Simulation summary

an isolated pair of neutral V and Ge atoms, lowest electronic state found, classical scattering by the repulsive part of the potential, V striking Ge at rest, by laboratory energy
functional: scalar-relativistic r²SCAN
remark: not checked against measurements
nuclear stopping cross section (at 170 eV): 302 eV Å²
nuclear stopping cross section (at 510 eV): 551 eV Å²
nuclear stopping cross section (at 1701 eV): 927 eV Å²
nuclear stopping cross section (at 5104 eV): 1420 eV Å²

amorphous Ga-Zn mixed oxide with a molar Ga-to-Zn ratio of 1:5, O vacancy (charge +1; the missing O was bonded to 1 Ga and 2 Zn; nearest metals Ga at 1.7 Å, Zn at 1.9 Å, Zn at 2.3 Å, Zn at 3.3 Å and Zn at 3.6 Å)
functional: HSE06
remark: not checked against measurements; a learned potential made the glass; the structure isn't a minimum in HSE06
energy relative to the mean of the two neighbouring charge states (positive if this form is never stable): 0.60 eV

pair of neutral Sr and Mo atoms in vacuum, CM-frame energies, classical scattering off the repulsive wall of the lowest electronic state found
functional: scalar-relativistic ωB97M-V
remark: not checked against measurements
momentum-transfer cross section (at 100 eV): 4.81 Å²
momentum-transfer cross section (at 300 eV): 3.07 Å²
momentum-transfer cross section (at 1000 eV): 1.67 Å²
momentum-transfer cross section (at 3000 eV): 0.866 Å²

copper dialuminide (space group I4/mcm), tantalum on the aluminum site (Ta$_\text{Al}$)
functional: r2SCAN
relaxation volume (192-site supercell): 1.2 Å³
distance from the defect atom to the nearest Al atom: 2.67 Å
displacement of the Ta defect atom from the center of its site: 0.23 Å
Bader charge of the Ta defect atom: 0.11 e

bare NiAl(110) surface, F atom (bonded to Si; one of 2 alike) of intact adsorbed SiF2, at a coverage of 1.08/nm²
functional: r²SCAN+rVV10
bond length F-Si: 1.60 Å
height above the adsorbate-free surface's top heavy atom: 2.7 Å

amorphous Ga-Zn oxide (Ga:Zn = 1:2), Ga atom (bonded to 4 O; to 5 O without the defect; 3.78 Å from the defect) at an O vacancy holding two H (charge 0; as two H on metals; the missing O was bonded to 2 Ga and 1 Zn; nearest metals Ga at 1.8 Å, Zn at 2.0 Å, Zn at 2.5 Å, Zn at 2.6 Å and Zn at 3.5 Å)
functional: HSE06 on r²SCAN geometries
remark: such values missed their lab check; a learned potential made the glass; includes a lasting rearrangement of the glass
quadrupole coupling C_Q of ⁷¹Ga: 13.7 MHz

[Mn(HO$_{2}$)(OH)(H$_{2}$O)$_{4}$](aq), octahedral, sextet, ligand bound by 1 O, protonated at O; ligand, in any protonation state: peroxide
functional: B3LYP-D4/C-PCM with 12 explicit outer waters
mean bond length from Mn to the ligand's O: 2.182 Å
mean bond length from Mn to hydroxide: 2.121 Å
mean bond length from Mn to water: 2.272 Å
number of hydrogen bonds donated to the outer waters: 9
number of hydrogen bonds accepted from the outer waters: 7

gas-phase electron–CoClBr collision process yielding the CoCl⁺ fragment ion, a neutral Br atom and 2 free electrons
functional: r²SCAN-D4//ωB97X-D3(BJ)
remark: not checked against measurements
thermochemical threshold energy at 0 K: 12.49 eV

an interstitial N2 molecule in amorphous In2O3, at a site beside a void where it rests at charge 0 as an N2 molecule, with N bonded to In at 2.60 Å, and N bonded to no metal, Fermi level at the conduction band minimum, against N2 gas
functional: r2SCAN
remark: a learned potential made the glass; not checked against measurements; without dispersion; one site in one model
formation energy (charge 0): 1.43 eV

gaseous ZrF2(OH)2⁺, doublet, cation of: difluorodihydroxozirconium
functional: ωB97X-D3(BJ)
Hirshfeld charge on the Zr atom: 1.18 e
Hirshfeld charge on each F atom: -0.22 e
least positive Hirshfeld charge on one hydroxo ligand: -0.08 e
most positive Hirshfeld charge on one hydroxo ligand: 0.33 e
Hirshfeld spin population on the Zr atom: 0.01
Hirshfeld spin population on each F atom: 0.00

polar orthorhombic zirconia, boron interstitial defect (B$_\text{i}$)
functional: HSE06
distance from the B atom to its nearest neighbour, O (charge +3): 1.36 Å
distance from the B atom to its nearest neighbour, O (charge -1): 1.48 Å

β-Si$_{3}$N$_{4}$(0001) with 6.0 NH$_{2}$/nm² and 6.0 NH/nm², band of the scissor of NH2 bonded to two Si (one mode per cell) at the reacting site before the step N-MoCl4* + NH3 → N-MoCl3(NH2)* + HCl (earlier: MoCl5 binds at N-H and loses Cl as HCl; one surface proton had also moved), slab model with a cell area of 1.5 nm²
functional: rev-vdW-DF2
remark: not checked against measurements
infrared intensity (per cell, field normal to the surface): 20 km/mol